crystal  space group  case  theory  result
In3P2As  P3m1  Zn at the In position (next to 3 As and 1 P), site fraction 1/12  DFT (PBE)  energy of substitution 0.47 eV
(010) KLaC2O6 surface  Cm  t_film = 10.4 Å  MACE-MPA-0+D3(BJ) (machine-learned potential)  surface energy σ 0.56 J/m^2
Fe3Sn  Fm-3m  (110) surface, 6.3 Å film  MACE-MPA-0 (machine-learned potential)  surface energy σ 1.43 J/m^2
(11-20) Al3PAs2 surface  P3m1  t_film = 7.9 Å  vdW-DF-cx  theoretical minimum direct band gap 1.387 eV
cobalt(II) chloride  P-3m1  two-dimensional structure, 3-layer  revPBE  ionization potential (IP) 5.82 eV
GeSc2SeS3  Imm2  -  DFT (PBE)  formation enthalpy -1.28 eV per atom
vanadium tantalum carbide (VTaC2)  P4/mmm  -  DFT (PBE)  θD^el 693.7 K
InGaSeTe  P3m1  two-dimensional structure, 2-layer  PBE+D3(BJ)  avg. NN distance rNN 2.643 Å; thickness t measured between outermost atomic centres 13.67 Å; mean interlayer d-spacing 8.487 Å